r2SCAN+U predicts that SFRO (C2/m) has a volume dependence of the magnetic moment, ∂ln m/∂ln V of -0.36 and a bulk modulus (K) of 143 GPa.

r²SCAN gives Sr5Pb3F (strontium lead fluoride) (I4/mcm) a volume dependence of the magnetic moment, ∂ln m/∂ln V of 0.40 and a bulk modulus (K) of 31.7 GPa.

r²SCAN gives Mg2Co3MnS8 (R-3m) a volume dependence of the magnetic moment, ∂ln m/∂ln V of 0.64 and a bulk modulus (K) of 93.3 GPa.

r²SCAN gives Mo4FeB3 (molybdenum iron boride) (I4/mcm) a volume dependence of the magnetic moment, ∂ln m/∂ln V of 1.46 and a bulk modulus (K) of 296 GPa.

r²SCAN gives HfMnP (hafnium manganese phosphide) (Pnma) a volume dependence of the magnetic moment, ∂ln m/∂ln V of 1.67 and a bulk modulus (K) of 176 GPa.

r²SCAN gives Fe6GaGe (iron gallium germanide) (P4/mmm) a volume dependence of the magnetic moment, ∂ln m/∂ln V of 0.71 and a bulk modulus (K) of 160 GPa.

r²SCAN gives Ti6Pt5Ga intermetallic (C2/m) a volume dependence of the magnetic moment, ∂ln m/∂ln V of 0.82 and a bulk modulus (K) of 190 GPa.

r²SCAN gives V2Zr2GeSi (P4mm) a volume dependence of the magnetic moment, ∂ln m/∂ln V of 12.8 and a bulk modulus (K) of 143 GPa.

r²SCAN gives Ta4Mo3Fe intermetallic (Pmmm) a volume dependence of the magnetic moment, ∂ln m/∂ln V of 4.41 and a bulk modulus (K) of 227 GPa.

r²SCAN predicts that Pd4Cu intermetallic (I4/mmm) has a volume dependence of the magnetic moment, ∂ln m/∂ln V of 2.02 and a bulk modulus (K) of 179 GPa.

r²SCAN predicts that Ti5MoSn2 intermetallic (I4/mmm) has a volume dependence of the magnetic moment, ∂ln m/∂ln V of 6.64 and a bulk modulus (K) of 129 GPa.

r²SCAN gives Sc4HfZr (C2/c) a volume dependence of the magnetic moment, ∂ln m/∂ln V of 0.15 and a bulk modulus (K) of 67.1 GPa.